{"compound": "short-circuited MoN/wz-Zn0.67Mg0.33O/MoN heterostructure (Mo-terminated electrodes, all layers (0001)-oriented)", "system": "8 cation planes thick, ordered alloy with zigzag chains of the rarer cation, NiAs-type MoN strained to fit the film, single domain, at the interface that the polarization points away from", "method": "r²SCAN+rVV10", "remark": "not checked against measurements; an interface reacted", "distance from the film's outermost cations to the electrode's first plane [Å]": 2.57, "buckling of the electrode's first plane [Å]": 0.18, "Bader charge of the nearer half of the electrode [e/nm²]": 6.29, "mean Bader charge of the film's outermost O [e]": -1.26, "greatest height of the film's O beyond its outermost cations [Å]": 1.29}
{"compound": "shorted capacitor of wurtzite Al0.67Sc0.33N (0001) on Mo(110) and under Ti-ended TiN(111)", "system": "8 cation planes thick, ordered alloy with zigzag chains of the rarer cation, bcc Mo and rock-salt TiN strained to fit the film, abrupt single-domain model, polarized toward the top interface, at the interface that the polarization points toward", "method": "r²SCAN+rVV10", "remark": "not checked against measurements; the top electrode is strained by up to 5.6%", "distance from the film's outermost cations to the electrode's first plane [Å]": 2.61, "buckling of the electrode's first plane [Å]": 0.23, "Bader charge of the nearer half of the electrode [e/nm²]": 0.03, "mean Bader charge of the film's outermost N [e]": -2.23, "greatest height of the film's N beyond its outermost cations [Å]": -0.51}
{"compound": "short-circuited WN/wz-Ga0.67Sc0.33N/WN heterostructure (W-terminated electrodes, all layers (0001)-oriented)", "system": "8 cation planes thick, ordered alloy with zigzag chains of the rarer cation, NiAs-type WN strained to fit the film, single domain, at the interface that the polarization points toward", "method": "r²SCAN+rVV10", "remark": "not checked against measurements; an interface reacted; the film reconstructed here", "distance from the film's outermost cations to the electrode's first plane [Å]": 2.64, "buckling of the electrode's first plane [Å]": 0.09, "Bader charge of the nearer half of the electrode [e/nm²]": 9.15, "mean Bader charge of the film's outermost N [e]": -1.34, "greatest height of the film's N beyond its outermost cations [Å]": 1.45}
{"compound": "T-phase (P4mm) PbZr0.5Ti0.5O3 (001) layer between two grounded Au (001) contacts", "system": "17 cation planes thick, ending in PbO, ordered alloy, fcc Au strained to fit the film, abrupt single-domain model, at the interface that the polarization points away from", "method": "r²SCAN+rVV10", "remark": "not checked against measurements", "distance from the film's outermost cations to the electrode's first plane [Å]": 2.69, "buckling of the electrode's first plane [Å]": 0.27, "Bader charge of the nearer half of the electrode [e/nm²]": 1.02, "mean Bader charge of the film's outermost O [e]": -1.13, "greatest height of the film's O beyond its outermost cations [Å]": 0.50}
{"compound": "zero-bias junction of FE Hf0.5Zr0.5O2(001) (Pca2_1) with Ti-terminated TiN(111) on both sides", "system": "8 cation planes thick, ordered alloy, rock-salt TiN strained to fit the film, single domain, polarization counted from cubic fluorite, with Al in place of all the outermost cations and 1/2 O removed for each outermost cation at its top interface, polarized toward the top interface, at the interface that the polarization points toward", "method": "r²SCAN+rVV10", "remark": "not checked against measurements; an interface reacted", "distance from the film's outermost cations to the electrode's first plane [Å]": 2.43, "buckling of the electrode's first plane [Å]": 0.18, "Bader charge of the nearer half of the electrode [e/nm²]": 5.64, "mean Bader charge of the film's outermost O [e]": -1.45, "greatest height of the film's O beyond its outermost cations [Å]": 1.31}
{"compound": "a shorted capacitor of polar (Pca21) Hf0.5Zr0.5O2 (001) between Mo(110) electrodes", "system": "8 cation planes thick, ordered alloy, bcc Mo strained to fit the film, single domain, polarization counted from cubic fluorite, with Sn in place of all the outermost cations at its top interface, polarized away from the top interface, at the interface that the polarization points away from", "method": "r²SCAN+rVV10", "remark": "not checked against measurements; an interface reacted", "distance from the film's outermost cations to the electrode's first plane [Å]": 2.81, "buckling of the electrode's first plane [Å]": 0.33, "Bader charge of the nearer half of the electrode [e/nm²]": 6.22, "mean Bader charge of the film's outermost O [e]": -1.12, "greatest height of the film's O beyond its outermost cations [Å]": 1.65}
{"compound": "wurtzite Zn0.67Mg0.33O(0001) capacitor with short-circuited Pd(111) electrodes", "system": "8 cation planes, ordered, zigzag minority-cation chains, fcc Pd matched to film, abrupt, single domain, P-head interface", "method": "r²SCAN+rVV10", "remark": "not checked against measurements", "distance from the film's outermost cations to the electrode's first plane [Å]": 2.30, "buckling of the electrode's first plane [Å]": 0.16, "Bader charge of the nearer half of the electrode [e/nm²]": -2.52, "mean Bader charge of the film's outermost O [e]": -1.38, "greatest height of the film's O beyond its outermost cations [Å]": -0.67}
{"compound": "a shorted capacitor of monoclinic (P21/c) Hf0.5Zr0.5O2 (001) between O-ended IrO2(100) electrodes", "system": "8 cation planes thick, ordered alloy, clamped to the polar phase's lattice, twofold axis a along the polar phase's long axis, rutile IrO2 strained to fit the film, abrupt single-domain model, at the narrower of its two interfaces", "method": "r²SCAN+rVV10", "remark": "not checked against measurements; the film reconstructed here", "distance from the film's outermost cations to the electrode's first plane [Å]": 1.79, "buckling of the electrode's first plane [Å]": 0.50, "Bader charge of the nearer half of the electrode [e/nm²]": -1.18, "mean Bader charge of the film's outermost O [e]": -1.16, "greatest height of the film's O beyond its outermost cations [Å]": 1.17}
{"compound": "shorted capacitor of tetragonal (P4mm) PbTiO3 (001) on SrO-ended SrRuO3(001) and under Ag(001)", "system": "17 cation planes thick, ending in TiO2, cubic perovskite SrRuO3 and fcc Ag strained to fit the film, abrupt single-domain model, polarized away from the top interface, at the interface that the polarization points away from", "method": "r²SCAN+rVV10", "remark": "not checked against measurements; the top electrode is strained by up to 5.0%", "distance from the film's outermost cations to the electrode's first plane [Å]": 2.57, "buckling of the electrode's first plane [Å]": 0.00, "Bader charge of the nearer half of the electrode [e/nm²]": 2.16, "mean Bader charge of the film's outermost O [e]": -1.19, "greatest height of the film's O beyond its outermost cations [Å]": 0.31}
{"compound": "zero-bias junction of FE Hf0.5Zr0.5O2(001) (Pca2_1) with Ta-terminated TaN(111) on both sides", "system": "8 cation planes thick, ordered alloy, rock-salt TaN strained to fit the film, abrupt single-domain model, polarization counted from cubic fluorite, with 1/2 O removed and 1/2 N added for each outermost cation at its top interface, polarized toward the top interface, at the interface that the polarization points toward", "method": "r²SCAN+rVV10", "remark": "not checked against measurements; an electrode reconstructed; the film reconstructed here", "distance from the film's outermost cations to the electrode's first plane [Å]": 2.60, "buckling of the electrode's first plane [Å]": 0.29, "Bader charge of the nearer half of the electrode [e/nm²]": 4.98, "mean Bader charge of the film's outermost N [e]": -1.73, "mean Bader charge of the film's outermost O [e]": -1.34, "greatest height of the film's N beyond its outermost cations [Å]": 1.25}
{"compound": "zero-bias junction of FE ZrO2(001) (Pca2_1) with Ti-terminated TiN(111) on both sides", "system": "8 cation planes thick, rock-salt TiN strained to fit the film, abrupt single-domain model, polarization counted from cubic fluorite, with 1/2 N added for each outermost cation at its top interface, polarized toward the top interface, at the interface that the polarization points away from", "method": "r²SCAN+rVV10", "remark": "not checked against measurements", "distance from the film's outermost cations to the electrode's first plane [Å]": 2.78, "buckling of the electrode's first plane [Å]": 0.18, "Bader charge of the nearer half of the electrode [e/nm²]": 5.95, "mean Bader charge of the film's outermost O [e]": -1.41, "greatest height of the film's O beyond its outermost cations [Å]": 1.65}
{"compound": "(001)-oriented polar orthorhombic Hf0.5Zr0.5O2 (space group Pca2_1) between short-circuited (110)-oriented tungsten electrodes", "system": "8 cation planes thick, ordered alloy, bcc W strained to fit the film, abrupt single-domain model, polarization counted from cubic fluorite, with Sc in place of all the outermost cations and 1/2 O removed for each outermost cation at its top interface, polarized away from the top interface, at the interface that the polarization points away from", "method": "r²SCAN+rVV10", "remark": "not checked against measurements; the film reconstructed here", "distance from the film's outermost cations to the electrode's first plane [Å]": 2.89, "buckling of the electrode's first plane [Å]": 0.41, "Bader charge of the nearer half of the electrode [e/nm²]": 1.79, "mean Bader charge of the film's outermost O [e]": -1.23, "greatest height of the film's O beyond its outermost cations [Å]": 1.72}